Calculated properties

| Crystal | Case | Functional | Remark | Ionization potential [eV] |
|---|---|---|---|---|
| Tl₂AlGaSe₂Te₂ | two-dimensional (2D) nanosheet | HSE06+D3(BJ) | doubtful | 5.95 |
| ZrSSe | two-dimensional (2D) nanosheet | revTPSS | - | 5.97 |
| PbSnO₂ | two-dimensional (2D) nanosheet, +0.75% uniaxial strain along a shortest lattice vector | DFT (PBEsol) | doubtful | 5.75 |
| GaSe | sheet, -0.8% uniaxial strain along a shortest lattice vector | HSEsol | - | 6.46 |
| P2O3 | sheet | DFT (PBEsol) | - | 6.37 |
| Sb2SSeTe | sheet | DFT-LDA | doubtful | 5.92 |
| Mo₂S₃Se | two-dimensional (2D) nanosheet | HSEsol | doubtful | 5.99 |
| CrSBr | two-dimensional (2D) nanosheet, -2.4% uniaxial strain in its plane, at right angles to a shortest lattice vector | r2SCAN meta-GGA | - | 6.49 |
| Ga₄Te₂SeS | two-dimensional (2D) nanosheet | DFT-LDA | - | 5.61 |
| Hf₂ZrS₃Se₃ | two-dimensional (2D) nanosheet, +2% uniaxial strain along a shortest lattice vector | HSE06@PBE | - | 6.33 |
| GeBi₂Te₄ | two-dimensional (2D) nanosheet | HSE06 hybrid DFT | doubtful | 5.50 |
| InGaSe₂ | two-dimensional (2D) nanosheet, +2% uniaxial strain along a shortest lattice vector | DFT-LDA | doubtful | 6.10 |